First-principles data

Crystal  Case  Theory  Remark  Reaction energy per additional molecule as coverage goes from 3.19 to 3.99 nm⁻² (negative if favourable) [eV]  Reaction energy per additional molecule as coverage goes from 3.99 to 5.32 nm⁻² (negative if favourable) [eV]
unmodified RuAl (110) surface  ordered monolayer of the carboxylic acid C12H25NO2 (R-COOH → RCOO* + ½ H2, R = 11-aminoundecyl)  r²SCAN+rVV10 on rev-vdW-DF2 geometries  not checked against measurements; r2SCAN+rVV10's magnetism here may be an artefact; a small difference, which magnifies errors  -2.6  -2.7